First-principles data

## Pd5Au2Te in I4/mmm
DFT (r2SCAN) results
nearest neighbours (Pd–Pd): 2.80 Å
nearest neighbours (Pd–Te): 2.80 Å
nearest neighbours (Pd–Au): 2.83 Å